| compound | symmetry | theory | total magnetic moment per atom [μ_B/atom] |
|---|---|---|---|
| CsHg4Cl5 | I4mm, #107 | r²SCAN+rVV10 | 0.00 |
| Fe2GeO5 | I41/amd, #141 | PBE+U | 0.00 |